NaVWO6 (Ima2) by r2SCAN -> theoretical density 4.56 g/cm³, energy above the convex hull of competing phases 68 meV/atom, E_coh 5.77 eV/atom